DFT results

crystal	space group	method	result	experiment
Cu$_{3}$Se$_{2}$	P$\bar{4}$2$_{1}$m, no. 113	r²SCAN	density 6.69 g/cm³; energy above competing phases -30 meV/atom; cohesive energy 3.54 eV/atom; states at Fermi level 0.78 per eV per atom	density = 6.604 g/cm³ (umangite, tetragonal, 298 K, natural mineral)
MoIn$_{8}$Cd$_{7}$Cs$_{8}$F$_{48}$	Cm, no. 8	r²SCAN	density 4.82 g/cm³; energy above competing phases 22 meV/atom; cohesive energy 3.88 eV/atom; states at Fermi level 0.05 per eV per atom	-
akermanite dicalcium magnesium disilicate	-	r²SCAN	density 2.97 g/cm³; energy above competing phases 21 meV/atom; cohesive energy 6.13 eV/atom	density = 2.94 g/cm³ (akermanite, from specific gravity)
ThNd$_{2}$Si$_{4}$	Immm, no. 71	r²SCAN	density 6.69 g/cm³; energy above competing phases -7 meV/atom; states at Fermi level 0.41 per eV per atom	-